[RPBE on rescaled r²SCAN geometries] Cu in Fm-3m, Cl-F pair (Cl on Cu's site and F on Cu's site), 108-site supercell (remark: not checked against measurements; the two sharing one site, which wasn't tried, may be lower; only an order of magnitude, with no vibrational entropy): log₁₀ K_pair at 100 °C (dilute-limit equilibrium ratio of pair concentration to the product of isolated-solute concentrations, all per host atom) = 8.9, log₁₀ K_pair at 400 °C (dilute-limit equilibrium ratio of pair concentration to the product of isolated-solute concentrations, all per host atom) = 4.8
[ωB97M-V/SMD//B3LYP-D4] the aqueous reaction CH3C(O)OOH + GeH(GeH3)(SiH3)2 → CH3COOH + GeH(SiH3)2(OGeH3), undissociated molecules at 1 mol/L in pure water, no explicit solvent (remark: checked against only a few measurements): ΔG of reaction (25 °C) = -333.1 kJ mol⁻¹, ΔE_rxn (electronic) = -337.1 kJ mol⁻¹
[B3LYP-D4/C-PCM with no outer waters] [VOF5]3- in aqueous media, octahedral, spin multiplicity 2: shortest V–F bond length = 1.963 Å, largest vanadium–fluorine bond distance = 2.061 Å, V–O(oxo) bond distance = 1.643 Å
[scalar-relativistic ωB97M-V] an isolated pair of neutral B and Re atoms, lowest electronic state found, relative to the separate atoms (remark: not checked against measurements; lacks spin-orbit coupling, which matters here): pair potential V(r) at r = 1.3 Å = 5.665 eV, pair potential V(r) at r = 1.4 Å = 1.751 eV, pair potential V(r) at r = 1.5 Å = -0.511 eV, pair potential V(r) at r = 1.6 Å = -1.713 eV
[ωB97M-V/SMD//B3LYP-D4] Al–O bond cleavage by HCl in the aluminum silicate cluster model Al(OH)2(H2O)-OSi(OH)3 in aqueous solution, 3 extra explicit H2O, [preassociated etchant] = 1 M, via initial coordination of the entering group to the metal (remark: this method missed its lab check; includes the metal's uptake of water; the metal may hold too few waters; forms with a further bridge, which can be much lower, were left out): reactant-complex free energy at 25 °C, referenced to the free reactants = -27.6 kJ mol⁻¹, G(TS1) − G(separated reactants) for Al–Cl formation at 25 °C = -20.7 kJ mol⁻¹, ΔG(INT1) at 25 °C relative to separated reactants (scissile bond intact, incoming non-water ligand coordinated to the metal) = -29.9 kJ mol⁻¹, TS2 free energy referenced to the free reactants (H-transfer step, T = 25 °C) = 6.4 kJ mol⁻¹, Gibbs energy of the 2nd intermediate with respect to the infinitely separated reactants at 25 °C (bond retained, new group other than water coordinated to the metal) = 1.5 kJ mol⁻¹, free energy of the third transition state (Al-O bond breaking) with respect to the isolated reactants at 25 °C = 12.3 kJ mol⁻¹
[harmonic transition-state theory on RPBE//rev-vdW-DF2] hfac* + NH3* → Hhfac* + NH2* on Rh(111), Hhfac: hexafluoroacetylacetone (enol), hfac: hexafluoroacetylacetonate: log10 of the site-normalized backward rate constant in s⁻¹ at unit coverages, 300 °C = 8.8
[r²SCAN on HSE06 geometries] monoclinic InGaZnO4 in P2/m, P at the O position, Ga and Zn ordered in rows, charge +2, spin 1/2, on the O site with 2 Ga and 2 Zn at a mean 2.03 Å, about C1 symmetry, nucleus: Zn with 3 O at 1.83 to 1.99 Å and 1 P at 2.30 Å, 2.3 Å from the atom with the most spin (remark: this charge is never the stable one; the isotropic part lacks core polarization): ⁶⁷Zn Fermi contact parameter a = 17.7 MHz, axial component (A∥ − A_iso)/2 of the ⁶⁷Zn hyperfine tensor = 12.5 MHz
[HSE06//r²SCAN+rVV10] adsorbed Al monomer on fully H-capped Si(111) (one H per topmost Si) (remark: the same calculation in r2SCAN+rVV10 missed its lab check on barriers; the adatom is only metastable, as it can react with the surface; the program warned about an electronic state): Ed (hopping, easiest direction) = 0.059 eV